DFT results

Compound; Symmetry; Case; Method; Remark; Result
pristine NiSi(010) in the Pnma setting, where b is the smallest lattice parameter; -; (dimethylamino)trimethylsilane adsorbed, 1.13 nm² supercell; transition-state theory on rev-vdW-DF2//r2SCAN+rVV10; "not checked against measurements; the slab has a lower form"; "Arrhenius activation energy for molecular desorption (250 °C) 1.19 eV; log10 of the molecular desorption rate constant in s⁻¹ at 150 °C 5.0; log10 of the molecular desorption rate constant in s⁻¹ at 250 °C 7.7; log10 of the molecular desorption rate constant in s⁻¹ at 350 °C 9.5; log10 of the molecular desorption rate constant in s⁻¹ at 450 °C 10.8"
4H-SiC; P6_3mc, no. 186; Ni at an interstitial site, 4H polytype, charge +1, spin 1/2, about Cs symmetry, nucleus: C with 4 Si at 1.85 to 2.06 Å and 1 Ni at 1.90 Å, 1.9 Å from the atom with the most spin; DD-PBE0 on HSE06 geometries; -; "¹³C Fermi contact term a 12.9 MHz; dipolar ¹³C hyperfine coupling constant T (A∥ = a_iso + 2T) 16.0 MHz; local spin population from Voronoi analysis 0.161 electrons"
a-Al2O3 on a-InGaZn4O7; -; "Zn atom (bonded to 5 O at 1.89 to 2.29 Å; 0.4 Å into the amorphous InGaZn4O7 from the interface) in a stack"; HSE; one small model of the interface; q_Zn (IAO, ground state) 1.50 e
amorphous InGaZnO4 generated with a cooling rate of 3 K/ps; -; "O atom (bonded to 2 Ga and 2 Zn; to 1 In, 1 Ga and 1 Zn without the defect; 3.91 Å from the defect) at interstitial H (charge -1; as a hydroxyl; nearest metals Ga at 2.4 Å, Ga at 2.4 Å, In at 2.6 Å, In at 2.7 Å and In at 2.9 Å)"; r²SCAN; "such values missed their lab check; a learned potential made the glass; metals trap two of the electrons, and in HSE06 such forms are almost never as stable as charge +1"; "NQCC C_Q for ¹⁷O -1.78 MHz; ηQ 0.84"
isolated system of one neutral germanium atom and one neutral ruthenium atom; -; most stable electronic state found within the spin-unrestricted approach; scalar-relativistic r2SCAN; spin-contaminated, so the true ground state's may differ; number of unpaired electrons (nα − nβ) at r = 0.3 Å 0.00
short-circuited W(110)/Hf0.5Zr0.5O2(001)/W(110) capacitor with a polar Pca2_1 film; -; 8 cation planes thick, ordered alloy, bcc W strained to fit the film, abrupt single-domain model, polarization counted from cubic fluorite, with 1/6 O removed for each outermost cation at its top interface; PBEsol on r2SCAN+rVV10 geometries; not checked against measurements; "polarisation-induced change in mean electron barrier Δφn (both interfaces, up state minus down state) -0.05 eV; areal energy difference ΔE/A (polarised up minus polarised down) 0.09 J m⁻²"
Y-doped wurtzite GaN with Y on 33.3% of cation sites; -; (0001) film, -2% epitaxial strain, one Ga32Y16N48 SQS supercell; LDA; not checked against measurements; piezoelectrically stiffened longitudinal sound velocity along the c axis 6.66 km/s
Y5Si3; P63/mcm; r2SCAN structure; GGA-PBEsol; -; "(ρ₀λ)_a, constant mean free path 42.5 ×10⁻¹⁶ Ω m²; ρ₀λ product along c (constant mean free path approximation) 33.5 ×10⁻¹⁶ Ω m²; ρλ product (constant mean free path, from the direction-averaged conductivity) 39.0 ×10⁻¹⁶ Ω m²"
silicon (100) surface in the 2×1 reconstruction with one hydrogen atom bonded to each dimer atom; -; "F atom (in C2HF3O2; bonded to C; one of 3 alike) of reacted CF3COOH (inserted into a surface Si-Si bond), 0.85 nm⁻² coverage"; PBEsol ΔSCF on r2SCAN+rVV10 geometries; other products may be lower; F 1s XPS binding energy referred to the vacuum level of the surface before adsorption and calibrated to a single measured peak 692.67 eV
gas-phase dissociative ionization e⁻ + GaMe3(NCMe) → GaMe3 + MeCN⁺ + 2 e⁻; -; NCMe: acetonitrile; ωB97M-V//ωB97X-D3(BJ); not checked against measurements; thermodynamic threshold energy at 0 K 12.29 eV
gaseous CHBrI2; -; name: bromodiiodomethane; binary-encounter-Bethe (BEB) theory on Hartree-Fock orbitals with an ωB97M-V threshold; not checked against measurements; "Maxwellian-averaged ionization rate coefficient at an electron temperature of 2 eV 7.2e-16 m³/s; Maxwellian-averaged ionization rate coefficient at an electron temperature of 3 eV 5.4e-15 m³/s; Maxwellian-averaged ionization rate coefficient at an electron temperature of 5 eV 3.1e-14 m³/s; Maxwellian-averaged ionization rate coefficient at an electron temperature of 10 eV 1.4e-13 m³/s"
gaseous ScI2(OH)⁺; -; doublet, rearranged, cation of: hydroxodiiodoscandium; ωB97X-D3(BJ); -; "minimum internuclear distance r_min(Sc–I) 2.677 Å; Sc–O distance 1.784 Å"
near-interface oxygen vacancy in a-Al2O3/a-InGa3Zn2O8; -; 1.3 Å into the amorphous Al2O3 from interface 2, total charge +2, reaction: H in the O vacancy + H on a nearby anion → the vacancy + H2; r2SCAN + harmonic transition-state theory; "one path at one site in one model; only H's modes are counted, with one too many at the saddle; no tunnelling; not checked against measurements"; "H/D KIE for the reverse step at 125 °C 1.0; H/D KIE for the reverse step at 400 °C 1.0"
the aqueous cleavage of the Si-N bond of Si(NH2)2F-N(SiH3)2 (a cluster model of silicon nitride) by acid hydrolysis with H3O⁺; -; 3 further explicit waters, etchant at 1 mol/L, associative path; LC-ωPBE-D3(BJ)/SMD//B3LYP-D4; "this method missed its lab check; the change with temperature is unreliable; probably overstates the barrier, as another protonated group would leave first; ωB97M-V's Si-N barriers are far below those from measured etch rates"; "common logarithm of the transition-state theory (TST) rate per bond per second in 1 molar etchant at 80 °C 6.1; common logarithm of the transition-state theory (TST) rate per bond per second in 1 molar etchant at 160 °C 6.6"
vacancy-compensated Sr-doped HfO2 (monoclinic, P21/c) with 3.12% Sr on cation sites and 1.56% vacancies on O sites; -; Hf31SrO63 SQS supercell, one configuration, matched to the polar phase's (001) plane at -3% biaxial strain, own lowest-energy orientation; HSE06 on r2SCAN+rVV10 geometries; not checked against measurements; calculated VBM–CBM gap (counting any defect levels) 5.51 eV
the gas-phase ion-pair formation e⁻ + Li(OH) → Li⁺ + OH⁻ + e⁻; -; -; B2GP-PLYP-D3(BJ)//ωB97X-D3(BJ); not checked against measurements; thermodynamic threshold energy at 0 K 8.05 eV